Simulation summary

| compound | case | method | remark | result |
|---|---|---|---|---|
| bare W(110) | reaction AlMe3 → AlMe2* + Me* (AlMe3 = trimethylaluminium) at a full inhibitor layer of butanethiol (bound by BuSH → C4H9* + S* + ½ H2; 2.7 per nm²), less one molecule per cell,, 1.48 nm² cell, gas at 10 Pa | transition-state theory on rev-vdW-DF2//r²SCAN+rVV10 | not checked against measurements; from a constrained structure, not a true saddle; the product can fall back, so it assumes a further step that takes 1 s; with estimated vibrations | log10(r_net / s⁻¹) per site at 150 °C, competing reactions neglected 4.0; log10(r_net / s⁻¹) per site at 250 °C, competing reactions neglected 3.3; log10(r_net / s⁻¹) per site at 350 °C, competing reactions neglected 1.0 |
| dehydrated surface of amorphous SiO2 bearing strained, exposed Si centers and 1.4 free OH groups per square nanometer | reaction SiH3Cl → SiH3* + Cl* (opening one of the surface's Si-O bonds), 1.45 nm² cell, gas at 10 Pa | transition-state theory on HSE06-D3(BJ)//r²SCAN+rVV10 | r2SCAN+rVV10 missed its lab check on sticking probabilities; an unconfirmed saddle; one patch of a glass that a learned potential made; the product can fall back, so it assumes a further step that takes 1 s; the slab has a lower form; with estimated vibrations | log10(r_net / s⁻¹) per site at 150 °C, competing reactions neglected 2.1; log10(r_net / s⁻¹) per site at 250 °C, competing reactions neglected 0.0; log10(r_net / s⁻¹) per site at 350 °C, competing reactions neglected -2.0; log10(r_net / s⁻¹) per site at 450 °C, competing reactions neglected -3.5 |
| a-Si3N4 with 4.3 NH2/nm² and 4.3 NH/nm² | reaction N-H* + Ru(tmm)(CO)3 → N-Ru(CO)3(tmm·H)* (Ru(tmm)(CO)3 = tricarbonyl(trimethylenemethane)ruthenium) at a full inhibitor layer of benzenethiol (bound by PhSH + NH2* → C6H5S* + NH3; 3.4 per nm²), 1.16 nm² cell, gas at 10 Pa | transition-state theory on r²SCAN+rVV10 | not checked against measurements; from a constrained structure, not a true saddle; its edge-sharing tetrahedra may be unusually reactive; one patch of a glass that a learned potential made; the final products' energy is unknown; the slab has a lower form; with estimated vibrations | log10(r_net / s⁻¹) per site at 150 °C, competing reactions neglected -42.2; log10(r_net / s⁻¹) per site at 250 °C, competing reactions neglected -34.2; log10(r_net / s⁻¹) per site at 350 °C, competing reactions neglected -28.8 |
| a-HfO2 with an OH site density of 6.7 sites/nm² | reaction O-H* + Hf(NMe2)4 → O-Hf(NMe2)3* + HNMe2 (Hf(NMe2)4 = tetrakis(dimethylamido)hafnium) at a full inhibitor layer of 1,3-dimethylimidazol-2-ylidene (bound by IMe + H* → C5H9N2*; 0.8 per nm²), 1.19 nm² cell, gas at 10 Pa | transition-state theory on optB88-vdW//r²SCAN+rVV10 | not checked against measurements; crowded by its periodic images; one patch of a glass that a learned potential made; with estimated vibrations | log10(r_net / s⁻¹) per site at 150 °C, competing reactions neglected 4.1; log10(r_net / s⁻¹) per site at 250 °C, competing reactions neglected 4.1; log10(r_net / s⁻¹) per site at 350 °C, competing reactions neglected 4.0 |
| bare TiN(100) | reaction RuO4 → RuO3* + O* at a full inhibitor layer of 1,2,4-triazole (bound by triazole → C2H2N3* + ½ H2; 5.6 per nm²), 1.78 nm² cell, gas at 10 Pa | transition-state theory on rev-vdW-DF2//r²SCAN+rVV10 | not checked against measurements; from a constrained structure, not a true saddle; the top may be a constrained point on the way into the layer; with estimated vibrations | log10(r_net / s⁻¹) per site at 150 °C, competing reactions neglected -15.8; log10(r_net / s⁻¹) per site at 250 °C, competing reactions neglected -12.6; log10(r_net / s⁻¹) per site at 350 °C, competing reactions neglected -10.5 |
| a-Al2O3 with an OH site density of 7.2 sites/nm² | reaction [C5H7O2]* + Mo(cht)(CO)3 → [C5H7O2]Mo(cht)(CO)2* + CO (Mo(cht)(CO)3 = tricarbonyl(cycloheptatriene)molybdenum) at a full inhibitor layer of acetylacetone (enol) (bound by Hacac + OH* → C5H7O2* + H2O; 3.6 per nm²), 1.11 nm² cell, gas at 10 Pa | transition-state theory on ωB97M-V//r²SCAN+rVV10 | not checked against measurements; an unconfirmed saddle; one patch of a glass that a learned potential made; the separated products may be too high; the slab has a lower form; with estimated vibrations | log10(r_net / s⁻¹) per site at 150 °C, competing reactions neglected -13.3; log10(r_net / s⁻¹) per site at 250 °C, competing reactions neglected -11.1; log10(r_net / s⁻¹) per site at 350 °C, competing reactions neglected -9.7 |
| pristine Ru(0001) | reaction Ru(tmm)(CO)3 → C7H5O3Ru* + H* (by C-H scission; Ru(tmm)(CO)3 = tricarbonyl(trimethylenemethane)ruthenium) at a full inhibitor layer of HCOOH (bound by HCOOH → CHO2* + ½ H2; 7.6 per nm²), 1.57 nm² cell, gas at 10 Pa | transition-state theory on optB88-vdW//r²SCAN+rVV10 | not checked against measurements; a higher saddle may lie on the way; an unconfirmed saddle; assumes that the H is carried off; the inhibitors move aside, over an unknown barrier; with estimated vibrations | log10(r_net / s⁻¹) per site at 150 °C, competing reactions neglected -30.8; log10(r_net / s⁻¹) per site at 250 °C, competing reactions neglected -25.2; log10(r_net / s⁻¹) per site at 350 °C, competing reactions neglected -21.3 |
| bare Mo(110) | reaction [C4H9S]* + Mo(NMe2)4 → NMe2* + [C4H9S]Mo(NMe2)3 (Mo(NMe2)4 = tetrakis(dimethylamido)molybdenum) at a full inhibitor layer of butanethiol (bound by BuSH → C4H9S* + ½ H2; 5.9 per nm²), 1.54 nm² cell, gas at 10 Pa | transition-state theory on rev-vdW-DF2//r²SCAN+rVV10 | not checked against measurements; an inhibitor lifts off the surface, over an unknown barrier; from a constrained structure, not a true saddle; the final products' energy is unknown; with estimated vibrations | log10(r_net / s⁻¹) per site at 150 °C, competing reactions neglected -86.8; log10(r_net / s⁻¹) per site at 250 °C, competing reactions neglected -71.3; log10(r_net / s⁻¹) per site at 350 °C, competing reactions neglected -60.7 |
| pristine Cu(111) | reaction Ru(dmbd)(CO)3 → Ru(CO)3* + dmbd* (Ru(dmbd)(CO)3 = tricarbonyl(2,3-dimethylbutadiene)ruthenium) at a full inhibitor layer of ethanol (bound by EtOH → C2H5O* + ½ H2; 4.7 per nm²), less one molecule per cell,, 1.48 nm² cell, gas at 10 Pa | transition-state theory on optB88-vdW//r²SCAN+rVV10 | not checked against measurements; a by-product's leaving isn't counted; from a constrained structure, not a true saddle; the inhibitors move aside, over an unknown barrier; the product can fall back, so it assumes a further step that takes 1 s; with estimated vibrations | log10(r_net / s⁻¹) per site at 150 °C, competing reactions neglected -4.5; log10(r_net / s⁻¹) per site at 250 °C, competing reactions neglected -6.3; log10(r_net / s⁻¹) per site at 350 °C, competing reactions neglected -7.6 |